PET-OMAD-S (machine-learned potential) gives Pb4Sn2Se5Te (P3m1) an elastic constant C44 of 41.57 GPa, a ν (Hill average) of 0.292, a vL (polycrystal) of 3.161 km s⁻¹, a S-wave velocity of the polycrystalline material of 1.713 km s⁻¹ and a θD from elastic constants of 186.3 K.
SevenNet-l3i5 (machine-learned potential) gives La3Au2 (I4/mmm) (remark: doubtful: it relaxed to a cell whose proportions differ from the given one's by over 8%) an elastic constant C44 of 12.36 GPa, a ν (Hill average) of 0.369, a vL (polycrystal) of 2.646 km s⁻¹, a S-wave velocity of the polycrystalline material of 1.205 km s⁻¹ and a θD from elastic constants of 129.8 K.
MACE-MPA-0 (machine-learned potential) predicts that CrTaTi₂ (P4/mmm) has an elastic constant C44 of 36.54 GPa, a ν (Hill average) of 0.386, a vL (polycrystal) of 4.803 km s⁻¹, a S-wave velocity of the polycrystalline material of 2.072 km s⁻¹ and a θD from elastic constants of 278.8 K.
MACE-MPA-0 (machine-learned potential) gives Al6Ge5 (R-3c) an elastic constant C44 of 18.13 GPa, a ν (Hill average) of 0.359, a vL (polycrystal) of 5.147 km s⁻¹, a S-wave velocity of the polycrystalline material of 2.415 km s⁻¹ and a θD from elastic constants of 294.7 K.
MACE-MPA-0 (machine-learned potential) predicts that Lu₂CN₂O₂ (P-3m1) has an elastic constant C44 of 37.68 GPa and a ν (Hill average) of 0.350.
BEEF-vdW gives Ir₃V (Pm-3m) (at p = 2 GPa) an elastic constant C44 of 263.9 GPa, a ν (Hill average) of 0.221, a vL (polycrystal) of 5.743 km s⁻¹, a S-wave velocity of the polycrystalline material of 3.437 km s⁻¹ and a θD from elastic constants of 468.8 K.
MACE-MPA-0 (machine-learned potential) gives Rh₆CrY (P4/mmm) an elastic constant C44 of 96.82 GPa, a ν (Hill average) of 0.299, a vL (polycrystal) of 5.468 km s⁻¹, a S-wave velocity of the polycrystalline material of 2.927 km s⁻¹ and a θD from elastic constants of 393.2 K.
PET-OMat-S (machine-learned potential) predicts that TaCo₆Si₄ (P-6m2) has an elastic constant C44 of 128.1 GPa, a ν (Hill average) of 0.284, a vL (polycrystal) of 6.583 km s⁻¹, a S-wave velocity of the polycrystalline material of 3.615 km s⁻¹ and a θD from elastic constants of 529.0 K.
SevenNet-0+D3(BJ) (machine-learned potential) predicts that BiInCdTe (R3m) has an elastic constant C44 of 7.78 GPa, a ν (Hill average) of 0.400, a vL (polycrystal) of 2.805 km s⁻¹, a S-wave velocity of the polycrystalline material of 1.147 km s⁻¹ and a θD from elastic constants of 116.3 K.
SevenNet-l3i5 (machine-learned potential) predicts that ordered ZnSe₀.₈Te₀.₂ (P3m1) has an elastic constant C44 of 15.80 GPa, a ν (Hill average) of 0.341, a vL (polycrystal) of 3.874 km s⁻¹, a S-wave velocity of the polycrystalline material of 1.901 km s⁻¹ and a θD from elastic constants of 217.7 K.
PET-OMAD-S (machine-learned potential) gives GaPtZr₄ (I422) an elastic constant C44 of 34.40 GPa, a ν (Hill average) of 0.427, a vL (polycrystal) of 3.963 km s⁻¹, a S-wave velocity of the polycrystalline material of 1.417 km s⁻¹ and a θD from elastic constants of 177.8 K.
MACE-MPA-0 (machine-learned potential) predicts that PdNi7 (P-6m2) has an elastic constant C44 of 63.64 GPa, a ν (Hill average) of 0.325, a vL (polycrystal) of 5.664 km s⁻¹, a S-wave velocity of the polycrystalline material of 2.886 km s⁻¹ and a θD from elastic constants of 426.0 K.
MACE-MPA-0 (machine-learned potential) gives AgAuLa (I4mm) an elastic constant C44 of 1.25 GPa and a ν (Hill average) of 0.423.
SevenNet-l3i5 (machine-learned potential) predicts that Au₃AsSe₃ (R3c) has an elastic constant C44 of 11.15 GPa, a ν (Hill average) of 0.336, a vL (polycrystal) of 2.129 km s⁻¹, a S-wave velocity of the polycrystalline material of 1.059 km s⁻¹ and a θD from elastic constants of 121.5 K.
PBEsol predicts that TiFeCoGa (F-43m) has an elastic constant C44 of 133.7 GPa, a ν (Hill average) of 0.258, a vL (polycrystal) of 6.817 km s⁻¹, a S-wave velocity of the polycrystalline material of 3.892 km s⁻¹ and a θD from elastic constants of 566.3 K.
PET-OMat-S (machine-learned potential) predicts that Ni₃PdCo₃Fe₇ (P4mm) has an elastic constant C44 of 104.7 GPa, a ν (Hill average) of 0.335, a vL (polycrystal) of 5.389 km s⁻¹, a S-wave velocity of the polycrystalline material of 2.688 km s⁻¹ and a θD from elastic constants of 395.1 K.
MACE-MPA-0 (machine-learned potential) predicts that Ni₄ZrHf₂Sb₄ (I-42m) has an elastic constant C44 of 58.79 GPa, a ν (Hill average) of 0.276, a vL (polycrystal) of 4.779 km s⁻¹, a S-wave velocity of the polycrystalline material of 2.658 km s⁻¹ and a θD from elastic constants of 323.8 K.
PET-OMat-S (machine-learned potential) predicts that Sc4FePt (P4/mmm) has an elastic constant C44 of 35.30 GPa, a ν (Hill average) of 0.292, a vL (polycrystal) of 4.247 km s⁻¹, a S-wave velocity of the polycrystalline material of 2.300 km s⁻¹ and a θD from elastic constants of 282.1 K.
PET-OMAD-S (machine-learned potential) gives SnGe₄Pb (P3m1) an elastic constant C44 of 19.80 GPa, a ν (Hill average) of 0.300, a vL (polycrystal) of 3.547 km s⁻¹, a S-wave velocity of the polycrystalline material of 1.897 km s⁻¹ and a θD from elastic constants of 208.6 K.
MACE-MPA-0 (machine-learned potential) predicts that Sn₂Ir₃Sc₂ (R3m) has an elastic constant C44 of 59.41 GPa, a ν (Hill average) of 0.313, a vL (polycrystal) of 4.431 km s⁻¹, a S-wave velocity of the polycrystalline material of 2.311 km s⁻¹ and a θD from elastic constants of 290.6 K.
PET-OMat-S (machine-learned potential) gives Au₂Ca (P6/mmm) an elastic constant C44 of 17.14 GPa, a ν (Hill average) of 0.385, a vL (polycrystal) of 2.690 km s⁻¹, a S-wave velocity of the polycrystalline material of 1.163 km s⁻¹ and a θD from elastic constants of 137.2 K.
In experiments on Al (Fm-3m), the C44 is 28.34 GPa (single crystal, 298 K), the Poisson's ratio is 0.345 (isotropic), the longitudinal speed of sound is 6.42 km/s (298 K), the transverse speed of sound is 3111 m/s (isotropic, derived from tabulated elastic moduli) and the Debye temperature is 420 K (approximate value). PBEsol gives Al an elastic constant C44 of 34.02 GPa, a ν (Hill average) of 0.336, a vL (polycrystal) of 6.673 km s⁻¹, a S-wave velocity of the polycrystalline material of 3.318 km s⁻¹ and a θD from elastic constants of 438.5 K.
SevenNet-l3i5 (machine-learned potential) gives InPd₅Sc₄ (P4/mmm) an elastic constant C44 of 22.77 GPa, a ν (Hill average) of 0.422, a vL (polycrystal) of 4.262 km s⁻¹, a S-wave velocity of the polycrystalline material of 1.568 km s⁻¹ and a θD from elastic constants of 201.1 K.
r2SCAN predicts that BiIn₂CuSe₂ (I-4m2) has an elastic constant C44 of 22.28 GPa, a ν (Hill average) of 0.338, a vL (polycrystal) of 3.404 km s⁻¹, a S-wave velocity of the polycrystalline material of 1.684 km s⁻¹ and a θD from elastic constants of 183.5 K.
PBEsol gives MgHg3S2Se2 (R3m) an elastic constant C44 of 13.06 GPa, a ν (Hill average) of 0.373, a vL (polycrystal) of 3.332 km s⁻¹, a S-wave velocity of the polycrystalline material of 1.500 km s⁻¹ and a θD from elastic constants of 169.0 K.
rigid-ion Morse (force field) predicts that Zr₃Ba₄O₁₀ (I4/mmm) has an elastic constant C44 of 45.70 GPa, a ν (Hill average) of 0.278, a vL (polycrystal) of 6.274 km s⁻¹, a S-wave velocity of the polycrystalline material of 3.477 km s⁻¹ and a θD from elastic constants of 460.4 K.
SevenNet-0 (machine-learned potential) gives InCd₂Rh₃ (P4/mmm) an elastic constant C44 of 63.99 GPa, a ν (Hill average) of 0.375, a vL (polycrystal) of 4.325 km s⁻¹, a S-wave velocity of the polycrystalline material of 1.935 km s⁻¹ and a θD from elastic constants of 253.0 K.
MACE-MPA-0 (machine-learned potential) gives AlZrHf (P6₃/mmc) an elastic constant C44 of 65.20 GPa, a ν (Hill average) of 0.275, a vL (polycrystal) of 4.809 km s⁻¹, a S-wave velocity of the polycrystalline material of 2.679 km s⁻¹ and a θD from elastic constants of 326.4 K.
PET-OMat-S (machine-learned potential) predicts that NaInHfF6 (P312) has an elastic constant C44 of 7.61 GPa, a ν (Hill average) of 0.339, a vL (polycrystal) of 2.716 km s⁻¹, a S-wave velocity of the polycrystalline material of 1.342 km s⁻¹ and a θD from elastic constants of 167.0 K.
MACE-MPA-0 (machine-learned potential) gives Au₃Zr₅ (P4/mmm) an elastic constant C44 of 67.90 GPa, a ν (Hill average) of 0.369, a vL (polycrystal) of 4.044 km s⁻¹, a S-wave velocity of the polycrystalline material of 1.844 km s⁻¹ and a θD from elastic constants of 224.8 K.
PET-MAD-S 1.6 (machine-learned potential) predicts that Ga₅PtRu₄ (P4/mmm) has an elastic constant C44 of 72.02 GPa, a ν (Hill average) of 0.328, a vL (polycrystal) of 4.969 km s⁻¹, a S-wave velocity of the polycrystalline material of 2.515 km s⁻¹ and a θD from elastic constants of 350.8 K.
MACE-MPA-0 (machine-learned potential) predicts that Mn₆SSe₄Te (P3m1) has an elastic constant C44 of 12.93 GPa, a ν (Hill average) of 0.344, a vL (polycrystal) of 3.819 km s⁻¹, a S-wave velocity of the polycrystalline material of 1.863 km s⁻¹ and a θD from elastic constants of 207.6 K.